DFT results

B-Nb2O5 by HSE06 hybrid DFT -> static relative permittivity 34 [experiment: Nb2O5 (amorphous): static permittivity = 41.4 (ac value)]
Ca2NiRhSn2 [Pmc21] by r2SCAN meta-GGA -> net magnetization 0.0 μB/atom
orthorhombic zirconium titanium carbide ZrTiC [Imma], spin-orbit: if heavy by r2SCAN meta-GGA -> ρ(300 K) for 8 nm × 8 nm wire (r2SCAN, SOC-corrected where applicable) 58.1 μΩ cm
orthorhombic ordered Hf0.5Ti0.5O2 [P2_12_12] by r2SCANh (remark: without LO-TO splitting) -> highest Γ-point phonon frequency 813 cm-1